{"compound": "Ga₅In₂P₇", "space_group": "#160", "method": "PBE+D3(BJ)", "remark": "doubtful: it includes the strain energy of another functional's geometry", "E_form [eV/atom]": -0.32}
{"compound": "ordered CuHf₁.₅Zr₀.₅", "space_group": "#8", "method": "r²SCAN", "remark": "doubtful: it includes the strain energy of another functional's geometry", "E_form [eV/atom]": -0.07}
{"compound": "PbSn₃PdFe", "space_group": "#5", "method": "GGA-PBEsol", "E_form [eV/atom]": -0.12}
{"compound": "GeSb₂Se₄", "space_group": "#160", "method": "r²SCAN", "remark": "doubtful: it includes the strain energy of another functional's geometry", "E_form [eV/atom]": -0.22}
{"compound": "ordered W₀.₅Mo₀.₅Se₂", "space_group": "#12", "system": "2D form, 1 layer thick", "method": "optB88-vdW", "remark": "doubtful: it includes the strain energy of another functional's geometry", "E_form [eV/atom]": -0.53}
{"compound": "ZrHf₂C₃", "space_group": "#12", "method": "r²SCAN", "E_form [eV/atom]": -1.14}
{"compound": "AlGaPSb", "space_group": "Pm", "method": "GGA-PBE", "E_form [eV/atom]": -0.25}
{"compound": "Sb₂Se₂Te", "space_group": "#166", "method": "PBEsol+D3(BJ)", "remark": "doubtful: it includes the strain energy of another functional's geometry", "E_form [eV/atom]": -0.15}